First-principles data

Formula  Symmetry  Case  Method  Remark  Electronic thermal conductivity κe at room temperature estimated using the Wiedemann-Franz law [W/m·K]  a-axis κph within one 100 nm crystallite [W/m·K]  Lattice thermal conductivity along the b axis within a single 100 nm grain [W/m·K]  κL ∥ c (within one 100 nm grain) [W/m·K]
VPt  P4/mmm  at 300 K  r²SCAN  metallic, and in good metals electrons carry most of the heat; the lattice part leaves out scattering by electrons, so may be too high  56  18  18  4.5